When Y3Cu3SiGe2 (P-62m) is calculated with DFT (LDA), the E_form is -0.7 eV atom⁻¹.
When BiGaS3 (P21/m) is calculated with MACE-MPA-0 (machine-learned potential), the volume per atom is 27 Å³/atom.
When TaNb3Au (Cmmm) is calculated with DFT (r2SCAN), the average distance between Nb and its 14 nearest neighbours is 3.042 Å.
We ran DFT (r2SCAN) on RbBr2 (C2/m) and found that its mean bond length between the Rb site and its 9 nearest neighbours is 3.660 Å.
We ran PBE0 on GeSi2 (I-4m2) and found that its calculated direct gap Eg,dir is 1.805 eV.
We ran DFT (PBEsol) on Rb2SnGeSbBi (Cm) and found that its E_form is -0.2 eV atom⁻¹.
We ran hybrid DFT (HSE06) on In3AlSb2As2 (C2) (at 1 GPa) and found that its calculated direct gap Eg,dir is 0.882 eV.
When Ca2SiS4 (calcium thiosilicate) (Ama2) is calculated with DFT (r2SCAN), the volume per atom is 23 Å³/atom.